{"compound": "In2Sb3GaTe9", "space_group": "Cm", "method": "r2SCAN+D3(BJ)", "calculated density [g/cm3]": 6.295, "mean distance to the closest neighbouring atom [Å]": 2.879, "a-axis length [Å]": 20.67, "b-axis lattice constant [Å]": 4.177, "c-axis length [Å]": 13.90, "angle β between the conventional lattice vectors a and c [deg]": 127.1}
{"compound": "BaPd2GeAs", "space_group": "I4/mmm", "system": "(100) surface, 4.4 Å film", "method": "HSE06 hybrid DFT", "electron work function [eV]": 3.53}
{"compound": "PdIr2Si2", "space_group": "P4/mbm", "system": "(100) slab, 14.0 Å film", "method": "DFT-LDA", "electron work function [eV]": 5.31}
{"compound": "Y3MgN", "space_group": "Pm-3m", "system": "neutral N vacancy defect, 40-atom cell, from the pure elements", "method": "HSE06 hybrid DFT", "remark": "doubtful: it includes the strain energy of another functional's geometry", "E_f [eV]": 3.91}
{"compound": "B8 AlAs", "system": "Na on the Al site, 2.78% Na", "method": "r2SCAN meta-GGA", "a-axis length [Å]": 3.755, "c-axis length [Å]": 5.958, "average distance from the impurity site to the 6 nearest atoms [Å]": 2.765, "relative change in mean atomic volume [%]": 0.589}
{"compound": "beta1-AlCu3", "space_group": "Fm-3m", "system": "Zr on the Al site, 1 in 8", "method": "r2SCAN meta-GGA", "ΔE_sub [eV]": 1.35}
{"compound": "chalcopyrite CuBSe2", "space_group": "I-42d", "system": "(110) surface, 3.7 Å film", "method": "HSE06 hybrid DFT", "surface energy γ [J m⁻²]": 0.18}
{"compound": "YAu2Si2", "space_group": "I4/mmm", "system": "Al substituting for Si, 1 in 10", "method": "HSE06 hybrid DFT", "density of states within about 0.4 eV of the Fermi energy [states/eV per atom]": 0.223}
{"compound": "CdSb2", "space_group": "P-3m1", "system": "(0001) surface, 21.9 Å film", "method": "r2SCAN+D4", "electron work function [eV]": 5.07}
{"compound": "In2Co", "system": "thin film exposing the (101) face, about 8 Å thick, with Ir for the outermost Co", "method": "vdW-DF2", "net magnetic moment μ [Bohr magnetons per atom]": 0.07}
{"compound": "Cu4Ru5NiIr2", "space_group": "Cm", "method": "r2SCAN meta-GGA", "remark": "doubtful: it includes the strain energy of another functional's geometry", "formation energy from the elements [eV atom⁻¹]": 0.15}
{"compound": "IrO3", "space_group": "R-3c", "system": "(11-20) surface, 9.6 Å film", "method": "HSE06 hybrid DFT", "remark": "doubtful: it includes the strain energy of another functional's geometry", "surface energy γ [J m⁻²]": 0.61}
{"compound": "SnGe2Si5", "space_group": "Pmm2", "method": "HSE06 hybrid DFT", "theoretical largest energy gap near the Fermi level [eV]": 0.865, "theoretical E_gap (HOMO-LUMO) [eV]": 0.865}
{"compound": "In2Cu2Hf2Se5S", "space_group": "Pm", "method": "PET-OMat-S (machine-learned potential)", "K0 [GPa]": 36}
{"compound": "ordered In0.375Al0.625N", "space_group": "Cm", "system": "neutral N vacancy defect (site 5 of 8), 48-atom cell, from the pure elements", "method": "r2SCAN meta-GGA", "E_f [eV]": 2.50}
{"compound": "PdRuLaSi2", "space_group": "I-4m2", "system": "Y on the La site, 1 in 9", "method": "r2SCAN+rVV10+SOC", "density of states within about 0.4 eV of the Fermi energy [states/eV per atom]": 0.506}
{"compound": "MoW6", "space_group": "Fmmm", "method": "EAM (force field)", "K0 [GPa]": 305}
{"compound": "AlGaBa", "space_group": "P4/nmm", "system": "neutral Ga vacancy defect, 24-atom cell, from the pure elements", "method": "DFT (PBEsol)", "remark": "doubtful", "E_f [eV]": 2.07}
{"compound": "Ta2W", "system": "(001) film, about 10 Å thick, with Nb for the outermost Ta", "method": "r2SCAN meta-GGA", "electron work function [eV]": 3.81}
{"compound": "MgLaCu2Ga2", "space_group": "C2/m", "system": "neutral La vacancy, 24-atom cell", "method": "r2SCAN meta-GGA", "density of states within about 0.4 eV of the Fermi energy [states/eV per atom]": 0.485}
{"compound": "AuPtLaSi2", "space_group": "P4/nmm", "system": "(100) slab, 8.6 Å film", "method": "HSE06 hybrid DFT", "theoretical band gap [eV]": 0.00}
{"compound": "SnZrCa2S6", "space_group": "P2_1/c", "system": "(010) slab, 7.0 Å film", "method": "PET-OMAD-S (machine-learned potential)", "surface energy γ [J m⁻²]": 0.59}
{"compound": "Mg3Sn2ZnO6", "space_group": "Pm", "system": "neutral Sn vacancy (site 1 of 2), 24-atom cell", "method": "GW (G₀W₀@PBE)", "remark": "doubtful", "theoretical largest energy gap near the Fermi level [eV]": 1.610}
{"compound": "PdLa3Ge3", "space_group": "Imm2", "method": "DFT (PBEsol)", "atomic volume [A^3/atom]": 24.6}